DFT results

formula  space group  theory  theoretical energy gap [eV]
La<sub>2</sub>GeTe  Pmmn, no. 59  HSE06  0.00
BaFeNiP<sub>2</sub>  I-4m2, no. 119  HSE06  0.00
RbPtPaS<sub>3</sub>  Cmcm, no. 63  r2SCAN+rVV10  0.61
BaPdPbSn2  I4mm  r2SCAN  0.00